DFT results

At the r2SCAN+rVV10 level, CuGa₃As₂Te₂ (P-4m2) shows a mass density of 5.71 g/cm^3, an energy relative to competing phases of 16 meV atom⁻¹ and an atomisation energy per atom of 3.41 eV atom⁻¹.